* ZnSrBaP₂ in Cmc2₁: r²SCAN band gap's slope at 300 K (by vibrations at a fixed lattice) -0.17 meV/K, band gap's zero point shift (by vibrations at a fixed lattice) -64 meV, band gap's shift at 300 K (by vibrations at a fixed lattice) -96 meV
* HfGeO4 in I41/a: r²SCAN band gap's slope at 300 K (by vibrations at a fixed lattice) -0.70 meV/K, band gap's zero point shift (by vibrations at a fixed lattice) -580 meV, band gap's shift at 300 K (by vibrations at a fixed lattice) -687 meV
* Cu2CdGeTeS3 in Cm: r²SCAN band gap's slope at 300 K -0.27 meV/K, band gap's zero point shift -65 meV, band gap's shift at 300 K -113 meV, band gap's change from 0 to 300 K -48 meV, mean electronic permittivity 9.60
* MgB₄ in Pnma: r²SCAN band gap's slope at 300 K (by vibrations at a fixed lattice) -0.16 meV/K, band gap's zero point shift (by vibrations at a fixed lattice) -88 meV, band gap's shift at 300 K (by vibrations at a fixed lattice) -113 meV
* calcite-type CdCO₃: r²SCAN band gap's slope at 300 K (by thermal expansion) -0.18 meV/K, band gap's zero point shift (by thermal expansion) -54 meV, band gap's shift at 300 K (by thermal expansion) -84 meV
* RhAsS in Pca2₁: r²SCAN band gap's slope at 300 K (by thermal expansion) -0.07 meV/K, band gap's zero point shift (by thermal expansion) -15 meV, band gap's shift at 300 K (by thermal expansion) -27 meV
* MgB9N in R-3m: r²SCAN band gap's slope at 300 K (by vibrations at a fixed lattice) -0.35 meV/K, band gap's zero point shift (by vibrations at a fixed lattice) -198 meV, band gap's shift at 300 K (by vibrations at a fixed lattice) -258 meV
* Ba2ZnSbP in P21/m: r²SCAN band gap's slope at 300 K -0.05 meV/K, band gap's zero point shift -39 meV, band gap's shift at 300 K -44 meV, band gap's change from 0 to 300 K -5 meV, mean electronic permittivity 9.30